DFT results

At the r2SCAN+rVV10 level, VU₂K₂Se₆ (space group C2/m) shows a V–Se nearest-neighbor distance of 2.70 Å, a U–Se nearest-neighbor distance of 2.83 Å and a K–Se nearest-neighbor distance of 3.25 Å.